Calculated properties

According to r²SCAN, TiRhAl2 [P-6m2] has an electronic density of states near the Fermi level (within about 0.2 eV) of 0.741 states/eV per atom, a mean magnitude of the group velocity on the Fermi surface of 3.638 10⁵ m/s, a Hill shear modulus of 78.31 GPa, an E_VRH of 198.0 GPa, an elastic stiffness constant C11 of 210.1 GPa and an elastic stiffness constant C12 of 78.88 GPa.
According to r²SCAN, ZrGaSe [P4/nmm] has an electronic density of states near the Fermi level (within about 0.2 eV) of 0.477 states/eV per atom.
According to LDA, PdAu2Sn4 [R-3m] has an electronic density of states near the Fermi level (within about 0.2 eV) of 0.429 states/eV per atom.
According to LDA (VWN), 1T-tantalum ditelluride [P-3m1] has an electronic density of states near the Fermi level (within about 0.2 eV) of 0.659 states/eV per atom and a mean magnitude of the group velocity on the Fermi surface of 4.679 10⁵ m/s.
According to WC, ZrTiSi [I4/mmm] (+2.4% biaxial strain in the (001) plane, other dimensions held) has an electronic density of states near the Fermi level (within about 0.2 eV) of 1.089 states/eV per atom.
According to HSE, C54 TiGe2 [Fddd] (-1% uniaxial strain along [001]) has an electronic density of states near the Fermi level (within about 0.2 eV) of 0.262 states/eV per atom, a total energy per atom referenced to zero strain of 1.155 meV atom⁻¹ and a uniaxial tensile stress (negative in compression) of -2.790 GPa.
At the GGA-PBEsol level, GaAuBi2 [R3m] (at 3 GPa) shows an electronic density of states near the Fermi level (within about 0.2 eV) of 0.427 states/eV per atom and a mean magnitude of the group velocity on the Fermi surface of 7.169 10⁵ m/s.
At the r²SCAN level, PdAuAgIn [I-4m2] ((100) plane strained biaxially by -1.2%) shows an electronic density of states near the Fermi level (within about 0.2 eV) of 0.345 states/eV per atom, a mean magnitude of the group velocity on the Fermi surface of 10.49 10⁵ m/s, a total energy per atom referenced to zero strain of 1.441 meV atom⁻¹ and a mean in-plane stress (negative in compression) of -1.242 GPa.